Fr2Li2HfTe4 (space group C222) | r2SCAN+rVV10 | electron effective mass: 1.10 m₀
CeSF (space group P4/nmm, #129) | DFT-r2SCAN | electron effective mass: 0.40 m₀
TlHgI (space group P4/nmm) | r2SCAN+rVV10 | electron effective mass: 0.19 m₀
Ba3CaSe4 (barium calcium selenide) (space group Cmmm, #65) | r2SCAN+rVV10 | electron effective mass: 0.46 m₀
Rb3ScSb2 (rubidium scandium antimonide) (space group Ibam, #72) | r2SCAN+rVV10 | electron effective mass: 0.84 m₀
LaCuSeS (space group P21/c, #14) | DFT-r2SCAN | electron effective mass: 0.48 m₀
Cr3(P2O7)2 (space group P-1) | r2SCAN+U | electron effective mass: 6.60 m₀
RbKNa2Li12Si4O16 (space group I4/m, #87) | DFT-r2SCAN | electron effective mass: 0.55 m₀
MgNb4VO12 (magnesium niobium vanadium oxide) (space group P1, #1) | r2SCAN+U | electron effective mass: 1.60 m₀
Sr4Ti3VO12 (strontium titanium vanadium oxide) (space group I4/mmm, #139) | r2SCAN+U | electron effective mass: 1.00 m₀
C20H19F (space group P-1, #2) | r2SCAN+rVV10 | electron effective mass: 2.20 m₀
C22H20Mn2N4O12P2 (space group P-1, #2) | r2SCAN+rVV10 | electron effective mass: 13.00 m₀
Cu2HgSiSe2S2 (space group C2, #5) | DFT-r2SCAN | electron effective mass: 0.14 m₀
CsInSe2 (cesium indium selenide) (space group C2/c, #15) | r2SCAN+rVV10 | electron effective mass: 0.26 m₀
LaGeTe3 (space group P21/c, #14) | r2SCAN+rVV10 | electron effective mass: 0.66 m₀
BaCu2V2O8 (barium copper vanadium oxide) (space group P-1, #2) | DFT-r2SCAN | electron effective mass: 7.00 m₀
Li4PdCrO6 (lithium palladium chromium oxide) (space group C2, #5) | DFT-r2SCAN | electron effective mass: 12.00 m₀
NaLiTlSb (sodium lithium thallium antimonide) (space group F-43m, #216) | DFT-r2SCAN | electron effective mass: 0.19 m₀
La3CoGa2O9 (lanthanum cobalt gallium oxide) (space group P-3m1, #164) | r2SCAN+U | electron effective mass: 0.99 m₀
C19H15NO3S (space group P-1, #2) | r2SCAN+rVV10 | electron effective mass: 5.50 m₀
YAcO2Se (space group P4mm, #99) | DFT-r2SCAN | electron effective mass: 0.81 m₀
NpTiCl6 (space group C2/m) | r2SCAN+U+rVV10 | electron effective mass: 1.60 m₀
α-Cu3V2O8 (space group P-1) | DFT-r2SCAN | electron effective mass: 11.00 m₀
AgZnNi2F8 (silver zinc nickel fluoride) (space group C2/m, #12) | r2SCAN+U | electron effective mass: 3.00 m₀